At the PET-MAD, on structures that it relaxed and DFT didn't level, the (0001) surface of Sm18Si4As17 [R-3m] (remark: on (0001), next to Si) shows a machine-learned force field (MLFF) energy of side-by-side H₂O dissociation products at MLFF-optimized geometries of -0.95 eV.
At the PET-MAD, on structures that it relaxed and DFT didn't level, MnBa₂O₃(010) [C2/c] (remark: on (010), O next to Ba, H to O) shows a machine-learned force field (MLFF) energy of side-by-side H₂O dissociation products at MLFF-optimized geometries of -0.83 eV.